{"formula": "Li8Cu", "sg": "I4/mmm", "xc": "r2SCAN+D3(BJ)", "near-Fermi-level density of states (DOS, window half-width ≈ 0.2 eV) [states/eV per atom]": 0.427}